Computed values

Ag₃AuTe₂ (R32) by DFT-PBEsol (remark: without LO-TO splitting) -> ω_max(Γ) 198 cm⁻¹